Simulation summary

| formula | symmetry | case | theory | remark | result |
|---|---|---|---|---|---|
| bare m-WO3(001) surface | - | ordered monolayer of the carboxylic acid C7H5F9O2 (R-COOH → RCOO* + H*, R = 1H,1H,2H,2H-perfluorohexyl, H* on a surface anion) | optB88-vdW on rev-vdW-DF2 geometries | not checked against measurements; a small difference, which magnifies errors; at one density or more, protons moved, so the layer isn't quite the equation's product | grafting energy per additional molecule between grafting densities of 1.84 and 3.69 nm⁻² (negative = favourable) -2.3 eV |
| orthorhombic titanium silicide TiSi | Pnma | yttrium replacing titanium (YTi), Δμi ≤ 0 and vacancy E_f ≥ 0 as the only bounds on the rich limits, no limits from other compounds | RPBE on r2SCAN geometries | not checked against measurements | solution energy of Y under Ti-rich conditions, relative to bulk Y 1.03 eV; solution energy of Y under Si-rich conditions, relative to bulk Y -0.45 eV |